Computed values

- Fe2TaAl5Ti in Cm, No. 8: r2SCAN meta-GGA density ρ 5.982 g/cm3, mean nearest-neighbour distance 2.537 Å, lattice parameter along the a axis 9.767 Å, length of lattice vector b 3.051 Å, unit-cell parameter c 9.359 Å, conventional unit cell angle β 108.9 deg
- C4H4AlI3N2 in P-1, No. 2: r2SCAN+D3(BJ) density ρ 2.970 g/cm3, mean nearest-neighbour distance 1.489 Å, lattice parameter along the a axis 7.196 Å, length of lattice vector b 9.357 Å, unit-cell parameter c 9.435 Å, first-shell ⟨d⟩ at the Al site 1.972 Å
- NbHf2Te6 in C2/m, No. 12: r2SCAN+D3(BJ) density ρ 7.480 g/cm3, mean nearest-neighbour distance 2.841 Å, lattice parameter along the a axis 17.85 Å, length of lattice vector b 3.853 Å, unit-cell parameter c 8.296 Å, conventional unit cell angle β 108.9 deg
- RbCaRhF6 in F-43m: HSE06 hybrid DFT density ρ 4.361 g/cm3, mean nearest-neighbour distance 2.155 Å, lattice parameter along the a axis 8.050 Å, average nearest-neighbor distance at the 12-coordinate Ca site 2.847 Å